Simulation summary

Formula; System; Method; Remark; Result
α-cristobalite SiO2(101) with 4.9 single silanols per nm²; etch step (*NH)Si(CH3)3 + HF(g) → *NH2 + SiF(CH3)3(g) (HF breaking the last Si-N back bond), 1.63 nm² cell; HSE06-D3(BJ)//r²SCAN+rVV10; the saddle covers only a later part of the step; calculated electronic gap of the thin slab model at the TS geometry, counting surface states 5.98 eV
Si(100)-(2×1), with one H on each dimer atom; "etch step H2O2(g) → H2O (near the surface, with no covalent bond to it) + O (on the site's neighbour Si and a further Si), with the surface's Si-Si parted (the first reaction of H2O2 near the C-Si back bond of (*Si)2(*SiH)CH; C in place of the reacting Si atom), 1.18 nm² cell"; HSE06-D3(BJ)//r²SCAN+rVV10; its k-points omit Γ, so the gap may be too wide; "calculated band gap of the thin slab before the reaction step, including surface states 2.08 eV; highest occupied orbital energy of the initial slab on the absolute vacuum scale -5.43 eV; E_LUMO − E_vac of the slab before reaction -3.35 eV; calculated electronic gap of the thin slab model at the TS geometry, counting surface states 1.82 eV; calculated bandgap of the thin slab with surface states in the adsorbed-product configuration 2.22 eV"